Calculated properties

[r²SCAN+rVV10] Sr₂Au₂Bi (P4/mbm, No. 127): permittivity at 633 nm (ε1) = 1.0, permittivity at 633 nm (ε2) = 19
[DFT (r2SCAN)] Ca₂MnGa₃ (P6₃/mmc, No. 194): states at the Fermi level = 0.31 per eV per atom